{"compound": "Zn₂PtTi₅", "space_group": "I4/mmm, tetragonal", "method": "GGA-PBEsol", "volume [Å3/atom]": 15}
{"compound": "Zr6FeAl2", "space_group": "P-62m", "system": "neutral Al vacancy, 27-atom cell", "method": "PBEsol+DMFT", "max. long-lived d moment (PM state) [μB]": 0.195, "max. instantaneous d moment [μB]": 1.783}
{"compound": "NiP₂", "space_group": "Pnnm, orthorhombic", "method": "r²SCAN", "density of electronic states g(E) within roughly 0.4 eV on either side of the Fermi level [states/eV per atom]": 0.209}
{"compound": "Ca2Pt3AlSi4", "space_group": "C222", "system": "Pd substituting for Pt (4-fold site), 1 in 9", "method": "r²SCAN", "remark": "doubtful: it includes the strain energy of another functional's geometry", "substitutional energy [eV]": 0.5}